{"compound": "MoHfSi", "space_group": "Fmmm, no. 69", "method": "DFT-PBEsol", "formation energy [eV per atom]": -0.5}